Within DD-PBE0 on HSE06 geometries, the vacancy-magnesium pair (V_O–Mg_In) in cubic In₂O₃ (charge +2, spin 1/2, on the In site with 6 O at a mean 2.19 Å, about C1 symmetry, nucleus: In with 6 O at 2.11 to 2.27 Å, 2.27 Å from the atom with the most spin) is found to have a ¹¹⁵In nuclear quadrupole coupling constant of 169 MHz and a net unpaired spin inside the atomic Voronoi polyhedron of -0.005 electrons.